Computed values

Compound  Space group  Method  Result
C<sub>22</sub>H<sub>18</sub>Cu<sub>4</sub>I<sub>4</sub>N<sub>4</sub>S<sub>2</sub>  #2  r²SCAN+rVV10  mean Bader basin volume V<sub>Bader</sub> of N 14.2 Å³; mean Bader basin volume V<sub>Bader</sub> of H 6.8 Å³; mean Bader basin volume V<sub>Bader</sub> of Cu 13.8 Å³; mean Bader basin volume V<sub>Bader</sub> of C 10.3 Å³; mean Bader basin volume V<sub>Bader</sub> of S 21.7 Å³; mean Bader basin volume V<sub>Bader</sub> of I 43.4 Å³
Mg<sub>2</sub>InBi  #11  r²SCAN+rVV10  mean Bader basin volume V<sub>Bader</sub> of Mg 8.3 Å³; mean Bader basin volume V<sub>Bader</sub> of In 35.8 Å³; mean Bader basin volume V<sub>Bader</sub> of Bi 48.7 Å³
FePd<sub>3</sub>Al<sub>4</sub>  #123  r2SCAN  mean Bader basin volume V<sub>Bader</sub> of Fe 18.7 Å³; mean Bader basin volume V<sub>Bader</sub> of Pd 21.4 Å³; mean Bader basin volume V<sub>Bader</sub> of Al 6.6 Å³
RbNaAg<sub>2</sub>Br<sub>4</sub>  #23  r²SCAN+rVV10  mean Bader basin volume V<sub>Bader</sub> of Rb 27.1 Å³; mean Bader basin volume V<sub>Bader</sub> of Na 10.2 Å³; mean Bader basin volume V<sub>Bader</sub> of Ag 23.6 Å³; mean Bader basin volume V<sub>Bader</sub> of Br 38.4 Å³
KTlMgBr<sub>4</sub>  #11  r²SCAN+rVV10  mean Bader basin volume V<sub>Bader</sub> of K 22.0 Å³; mean Bader basin volume V<sub>Bader</sub> of Tl 32.6 Å³; mean Bader basin volume V<sub>Bader</sub> of Mg 6.3 Å³; mean Bader basin volume V<sub>Bader</sub> of Br 43.0 Å³
K<sub>3</sub>Ce<sub>3</sub>SnSe<sub>8</sub>  #166  r²SCAN+rVV10  mean Bader basin volume V<sub>Bader</sub> of K 22.1 Å³; mean Bader basin volume V<sub>Bader</sub> of Ce 21.1 Å³; mean Bader basin volume V<sub>Bader</sub> of Sn 19.1 Å³; mean Bader basin volume V<sub>Bader</sub> of Se 39.8 Å³
LaPtCuIn<sub>2</sub>  #129  r2SCAN  mean Bader basin volume V<sub>Bader</sub> of La 23.5 Å³; mean Bader basin volume V<sub>Bader</sub> of Pt 27.8 Å³; mean Bader basin volume V<sub>Bader</sub> of Cu 18.2 Å³; mean Bader basin volume V<sub>Bader</sub> of In 20.9 Å³
Ag<sub>3</sub>SnCl<sub>8</sub>  #21  r²SCAN+rVV10  mean Bader basin volume V<sub>Bader</sub> of Ag 18.1 Å³; mean Bader basin volume V<sub>Bader</sub> of Sn 12.5 Å³; mean Bader basin volume V<sub>Bader</sub> of Cl 28.3 Å³
Rh<sub>3</sub>Ir<sub>2</sub>Pd  #123  r2SCAN  mean Bader basin volume V<sub>Bader</sub> of Rh 13.5 Å³; mean Bader basin volume V<sub>Bader</sub> of Ir 14.7 Å³; mean Bader basin volume V<sub>Bader</sub> of Pd 14.6 Å³
CePuH<sub>2</sub>Br<sub>4</sub>  #187  r²SCAN+rVV10  mean Bader basin volume V<sub>Bader</sub> of Ce 19.0 Å³; mean Bader basin volume V<sub>Bader</sub> of Pu 19.6 Å³; mean Bader basin volume V<sub>Bader</sub> of H 7.7 Å³; mean Bader basin volume V<sub>Bader</sub> of Br 34.4 Å³
RbAg<sub>3</sub>Br<sub>4</sub>  #121  r²SCAN+rVV10  mean Bader basin volume V<sub>Bader</sub> of Rb 25.8 Å³; mean Bader basin volume V<sub>Bader</sub> of Ag 23.7 Å³; mean Bader basin volume V<sub>Bader</sub> of Br 32.8 Å³
Tl2Cu3RhF12  C2/m  r²SCAN+U  mean Bader basin volume V<sub>Bader</sub> of Tl 33.9 Å³; mean Bader basin volume V<sub>Bader</sub> of Cu 9.0 Å³; mean Bader basin volume V<sub>Bader</sub> of Rh 10.6 Å³; mean Bader basin volume V<sub>Bader</sub> of F 14.4 Å³
RaEuF<sub>5</sub>  #15  r2SCAN  mean Bader basin volume V<sub>Bader</sub> of Ra 26.9 Å³; mean Bader basin volume V<sub>Bader</sub> of Eu 14.2 Å³; mean Bader basin volume V<sub>Bader</sub> of F 14.6 Å³
SrMnP2O7  P21/c  r²SCAN+U  mean Bader basin volume V<sub>Bader</sub> of Sr 17.0 Å³; mean Bader basin volume V<sub>Bader</sub> of Mn 11.1 Å³; mean Bader basin volume V<sub>Bader</sub> of P 2.8 Å³; mean Bader basin volume V<sub>Bader</sub> of O 15.8 Å³
EuY<sub>3</sub>S<sub>6</sub>  #11  r2SCAN  mean Bader basin volume V<sub>Bader</sub> of Eu 18.3 Å³; mean Bader basin volume V<sub>Bader</sub> of Y 14.5 Å³; mean Bader basin volume V<sub>Bader</sub> of S 29.3 Å³
Ag<sub>4</sub>ZnGa<sub>4</sub>  #139  r2SCAN  mean Bader basin volume V<sub>Bader</sub> of Ag 17.8 Å³; mean Bader basin volume V<sub>Bader</sub> of Zn 14.1 Å³; mean Bader basin volume V<sub>Bader</sub> of Ga 16.3 Å³
TiTa<sub>2</sub>Ru<sub>5</sub>B<sub>2</sub>  #127  r2SCAN  mean Bader basin volume V<sub>Bader</sub> of Ti 8.7 Å³; mean Bader basin volume V<sub>Bader</sub> of Ta 13.0 Å³; mean Bader basin volume V<sub>Bader</sub> of Ru 16.0 Å³; mean Bader basin volume V<sub>Bader</sub> of B 7.2 Å³
Y<sub>6</sub>Ag<sub>5</sub>In  #65  r2SCAN  mean Bader basin volume V<sub>Bader</sub> of Y 17.4 Å³; mean Bader basin volume V<sub>Bader</sub> of Ag 30.8 Å³; mean Bader basin volume V<sub>Bader</sub> of In 34.1 Å³
SrCa2LaPt  P4/mmm  r2SCAN  mean Bader basin volume V<sub>Bader</sub> of Sr 37.9 Å³; mean Bader basin volume V<sub>Bader</sub> of Ca 20.8 Å³; mean Bader basin volume V<sub>Bader</sub> of La 52.7 Å³; mean Bader basin volume V<sub>Bader</sub> of Pt 59.4 Å³
LiTlAgBr3  P21/m  r²SCAN+rVV10  mean Bader basin volume V<sub>Bader</sub> of Li 4.1 Å³; mean Bader basin volume V<sub>Bader</sub> of Tl 30.4 Å³; mean Bader basin volume V<sub>Bader</sub> of Ag 20.3 Å³; mean Bader basin volume V<sub>Bader</sub> of Br 36.0 Å³
CrRhIr<sub>3</sub>  #8  r2SCAN  mean Bader basin volume V<sub>Bader</sub> of Cr 9.3 Å³; mean Bader basin volume V<sub>Bader</sub> of Rh 13.6 Å³; mean Bader basin volume V<sub>Bader</sub> of Ir 15.5 Å³
La<sub>4</sub>GeAsN  #63  r²SCAN+rVV10  mean Bader basin volume V<sub>Bader</sub> of La 24.5 Å³; mean Bader basin volume V<sub>Bader</sub> of Ge 39.5 Å³; mean Bader basin volume V<sub>Bader</sub> of As 37.6 Å³; mean Bader basin volume V<sub>Bader</sub> of N 14.2 Å³
MgIn<sub>2</sub>  #12  r2SCAN  mean Bader basin volume V<sub>Bader</sub> of Mg 8.9 Å³; mean Bader basin volume V<sub>Bader</sub> of In 31.9 Å³
Ru2IrO6  P321  r2SCAN  mean Bader basin volume V<sub>Bader</sub> of Ru 10.7 Å³; mean Bader basin volume V<sub>Bader</sub> of Ir 11.9 Å³; mean Bader basin volume V<sub>Bader</sub> of O 10.1 Å³